1. V_Si-4H complex near the HfSiO4/Si(001) interface, 3.1 Å into the Si from interface 1, the upper (001) face of Si against HfSiO4: hybrid DFT (HSE06) (remark: one site in one model; includes a wider rearrangement of the stack; the defect moves or rebonds away from this site; not checked against measurements) binding energy (positive if bound) relative to 4 separate atoms of interstitial H 7.9 Å into the Si (Fermi level at the VBM of Si) 4.94 eV, binding energy (positive if bound) relative to 4 separate atoms of interstitial H 7.9 Å into the Si (Fermi level at mid-gap of Si) 7.19 eV, binding energy (positive if bound) relative to 4 separate atoms of interstitial H 7.9 Å into the Si (Fermi level at the CBM of Si) 6.66 eV